First-principles data

DFT-LDA run on ordered InSe₀.₅S₀.₅ (space group P2₁/m), 2D sheet, thickness 1 layer finished: conduction band minimum below the vacuum level = 4.0 eV
r2SCAN meta-GGA run on Ti4O5 (space group I4/m), N substituting for O (5-fold site), 1 in 20 finished: lattice parameter along the a axis = 6.598 Å, lattice constant c = 4.139 Å, average distance from the impurity site to the 5 nearest atoms = 2.032 Å, atomic volume change ΔΩ/Ω0 = -0.037 %
PBE0@PBE run on KAgSiO3 (space group C2/c), (001) surface, 10.0 Å film finished: computed minimum vertical band gap = 4.484 eV
r2SCAN meta-GGA run on WBaO₄ (space group I4₁/amd) finished: lattice parameter along the a axis = 8.031 Å, lattice constant c = 7.192 Å, ρ_calc = 5.515 g cm⁻³, average distance from each atom to its closest neighbor = 1.941 Å, shortest nearest-neighbor distance = 1.790 Å [measured: WBaO4 (tetragonal, I41/a): density 6.4 g/cm³]
r2SCAN meta-GGA run on alpha-PbF₂ (010), 7.7 Å thin film finished: VBM depth below vacuum = 6.9 eV
GGA-PBEsol run on VTiO₄ (space group Pmn2₁) finished: E_form = -2.7 eV per atom
vdW-DF-cx run on Ba5Al5Pb (space group P-6m2), La substituting for Ba (5-fold site), 1 in 15 (remark: doubtful: it includes the strain energy of another functional's geometry) finished: ΔE_sub = 0.0 eV
r2SCAN meta-GGA run on Cd₂Th (112̄0) (space group P6/mmm), 10.0 Å thin film finished: surface energy per unit area = 1.1 J/m^2
DFT-LDA run on InGa3Al2N6 (space group Cm), neutral N interstitial, 24-atom cell, from the pure elements (remark: doubtful: it includes the strain energy of another functional's geometry) finished: formation enthalpy = 3.0 eV
GGA-PBEsol run on AlAgTe₂ (space group R3̄m), Sb atom occupying a Te lattice site, on 1 of 14 sublattice sites finished: ΔE_sub = 0.9 eV
HSE06 hybrid DFT run on SnGeSi (001) (space group C2/m), 10.6 Å film with H-terminated surfaces finished: computed minimum vertical band gap = 1.596 eV
SevenNet-l3i5 (machine-learned potential) run on AlCrMo (110) (space group I4mm), 4.3 Å thin film finished: surface energy per unit area = 1.9 J/m^2